Computed values

We ran rev-vdW-DF2 on a sheet of GeSnSTe (space group Amm2) (2 layers) and found that its calculated bandgap is 0.16 eV. Experiment gives HfO2 (phase not stated) a band gap of 5.6 eV (approximate, gate dielectric). We ran HSE06@PBE on a (100)-oriented surface of tetragonal hafnium(IV) oxide (HfO₂) (space group P4₂/nmc, no. 137) (7.1 Å film) and found that its calculated bandgap is 5.49 eV.